Calculated properties

[DFT-PBEsol] H/Si(001)-(2×1) (fully covered apart from the reacting sites), band of the antisymmetric Ge-H stretch of GeH3 bonded to Ge (2 modes per cell) at the reacting site after the step Ge2H6(g) → Ge2H5* + H* (at the two atoms of one dimer (bare Si and bare Si)), A_cell = 2.4 nm² (remark: not checked against measurements; the product may have lower forms; rough, from few k-points): in-plane IR intensity per cell (x + y) = 190 km/mol
[rev-vdW-DF2] α-cristobalite SiO2(101) with 4.9 single silanols per nm², band of the antisymmetric Hf-Cl stretch of Cl bonded to Hf (one mode per cell) at the reacting site before the step O-HfCl3* + H2Se → O-HfCl2(SeH)* + HCl (earlier: HfCl4 binds at O-H and loses Cl as HCl), 1.6 nm² cell (remark: not checked against measurements; less sure, as it couples to atoms that were held): out-of-plane IR intensity per cell = 4.5 km/mol
[rev-vdW-DF2] bare amorphous InGaZnO4, band of the antisymmetric C-H stretch of CH3 bonded to Al (2 modes per cell) at the reacting site after the step AlMe2* → AlMe* + Me* (earlier: AlMe3 monomer dissociates at its bond to Me), 1.2 nm² cell (remark: not checked against measurements; one small patch, and a learned potential made the glass; the product may have lower forms): out-of-plane IR intensity per cell = 1.8 km/mol
[rev-vdW-DF2] bare (111)-oriented Ir, band of the in-plane vibration of H bonded to three Ir (the higher in wavenumber of 2 such; one mode per cell) at the reacting site after the step SiHMe3 → SiMe3* + H*, A_cell = 1.0 nm² (remark: not checked against measurements; the product may have lower forms): out-of-plane IR intensity per cell = 0.0 km/mol
[r²SCAN+rVV10] β-Si3N4(10-10) with 4.5 NH2/nm² and 4.5 NH/nm², band of the N-H stretch of hydrogen-bonded NH bonded to Hf and Si (one mode per cell) at the reacting site after the step N-H* + HfCl4 → N-HfCl3* + HCl, A_cell = 1.3 nm² (remark: not checked against measurements; the product may have lower forms): out-of-plane IR intensity per cell = 0.4 km/mol
[rev-vdW-DF2] bare (0001)-oriented Co, band of the skeletal bend at CH bonded to two C and Co (mixed with the Co-C stretch of CH bonded to two C and Co; the lower in wavenumber of 2 such; one mode per cell) at the reacting site after the step aniline → NHPh* + H* (aniline dissociates at a bond to H), A_cell = 0.8 nm² (remark: not checked against measurements; the product may have lower forms): out-of-plane IR intensity per cell = 0.2 km/mol
[DFT-PBEsol] bare m-HfO2(-111), band of the Si-O stretch of O bonded to two Hf and Si (one mode per cell) at the reacting site after the step SiCl4 → SiCl3* + Cl*, A_cell = 1.3 nm² (remark: not checked against measurements; the product may have lower forms; rough, from few k-points): in-plane IR intensity per cell (x + y) = 77 km/mol
[DFT-PBEsol] bare (110)-oriented W, band of the C-C stretch of CH bonded to two C and W (mixed with the bend of CH bonded to two C and W; bend of CH bonded to two C and two W; the 3rd highest in wavenumber of 3 such; one mode per cell) at the reacting site after the step aniline → NHPh* + H* (aniline dissociates at a bond to H), A_cell = 1.1 nm² (remark: not checked against measurements; the product may have lower forms): out-of-plane IR intensity per cell = 1.2 km/mol
[r²SCAN+rVV10] bare (110)-oriented Mo, band of the rock of CH3 bonded to O (2 modes per cell) at the reacting site before the step OMe* + H* → MeOH (earlier: MeOH dissociates at a bond to H), A_cell = 1.1 nm² (remark: not checked against measurements): out-of-plane IR intensity per cell = 0.1 km/mol
[DFT-PBEsol] hydroxylated α-Al2O3(0001) with a bridging OH density of 15.3 nm⁻², band of the O-H stretch of hydrogen-bonded OH bonded to two Al and Hf (2 modes per cell) at the reacting site before the step O-H* + O-Hf(OH)3* → (O)2Hf(OH)2* + H2O (earlier: HfCl4 binds at O-H and loses Cl as HCl, then H2O replaces the grafted group's Cl with OH, releasing HCl (three times)), A_cell = 1.4 nm² (remark: not checked against measurements): out-of-plane IR intensity per cell = 8.7 km/mol
[DFT-PBEsol] bare Rh(111), band of the rock of CH3 bonded to C (mixed with the twist of CH2 bonded to C and Rh; the 4th highest in wavenumber of 4 such; one mode per cell) at the reacting site after the step ZnEt2 → ZnEt* + Et*, 1.0 nm² cell (remark: not checked against measurements; the product may have lower forms): out-of-plane IR intensity per cell = 0.1 km/mol